Calculated properties

ferroelectric SnPS₃
functional: DFT (PBE)
computed E_g: 1.92 eV